We ran PET-MAD-S 1.6 (machine-learned potential) on YLaO3 (space group Imma) and found that its ΔE (vs. Pnma phase) is 30.87 meV per atom.
When CaH2 (space group Fm-3m) is calculated with TPSS, the ΔE (vs. Pnma phase) is 39.58 meV per atom.
When TlAgTe (space group P4/nmm) is calculated with optB86b-vdW (remark: doubtful: it includes the strain energy of another functional's geometry), the ΔE (vs. Pnma phase) is 16.20 meV per atom.
When PtTiSi (space group F-43m) is calculated with r2SCAN+rVV10 (remark: doubtful: it includes the strain energy of another functional's geometry), the ΔE (vs. Pnma phase) is 31.56 meV per atom.
We ran rigid-ion Morse (force field) on fluorite-type SnO2 and found that its ΔE (vs. Pnma phase) is 57.48 meV per atom.
When NiSi (space group Fm-3m) is calculated with PET-OMat-S (machine-learned potential), the ΔE (vs. Pnma phase) is 511.2 meV per atom.
When ScYO3 (space group P63/mmc) is calculated with BLYP, the ΔE (vs. Pnma phase) is -16.26 meV per atom.
When cubic ZrO2 (space group Fm-3m) is calculated with RPA@r2SCAN, the ΔE (vs. Pnma phase) is -30.04 meV per atom.
When WP (space group P63/mmc) (B4-type starting model) is calculated with HSE (remark: doubtful: it includes the strain energy of another functional's geometry), the ΔE (vs. Pnma phase) is 768.8 meV per atom.
We ran PET-OMat-S (machine-learned potential) on NiGe (space group P6/mmm) and found that its ΔE (vs. Pnma phase) is 67.16 meV per atom.
When PdHfSi (space group C2/m) is calculated with SCAN (remark: doubtful: it includes the strain energy of another functional's geometry), the ΔE (vs. Pnma phase) is 94.00 meV per atom.